Calculated properties

In the lab, CoGa2O4 (spinel, Fd-3m) shows a static permittivity of 9.2 (single crystal, 0.2-9.2 GHz). CoGa2O4 (Imma) was studied in PBE0, where its static relative permittivity equals 10.4. Within LDA, ZnCr₂O₄ (Fd3̄m) is found to have a static relative permittivity of 11.8. Experimentally, CsCl (Pm-3m) has a static permittivity of 7.2 (table mostly at 300 K). Within r²SCAN+D3, alpha-CsCl is found to have a static relative permittivity of 7.0. Experimentally, NiTa2O6 (P42/mnm) has a static permittivity of 25 (ceramic, at microwave frequency). Within PBE+U, trirutile NiTa₂O₆ is found to have a static relative permittivity of 33.8.